r²SCAN molecular dynamics gives the recoil ejection of SiF from the surface of Cl/Si(100)-(2×1) (1 Cl per dimer atom, then Cl → F at 3.4 nm⁻²) (surface-normal impulse toward the vacuum on all of SiF, linked to the slab by 3 Si–Si bonds, its Si located 1.93 Å below the uppermost atom, 1.18 nm² cell at 0 K) (remark: this method missed its lab check on differences between elements' cohesive energies; the threshold for a recoil of one of its atoms alone could be quite different) a recoil ejection threshold of 7.88 eV and a ratio of threshold recoil energy to frozen-atom removal energy of 1.25.